Computed values

orthorhombic ordered Hg0.5Mg0.5Se [Pmmn] was studied in rev-vdW-DF2, where its mean density of states in a window of roughly ±0.2 eV centred on EF equals 0.230 states/eV per atom.
tetragonal TaCu2In [P4/mmm] was studied in PBEsol, where its mean density of states in a window of roughly ±0.2 eV centred on EF equals 0.419 states/eV per atom and its average Fermi velocity equals 7.098 10⁵ m/s.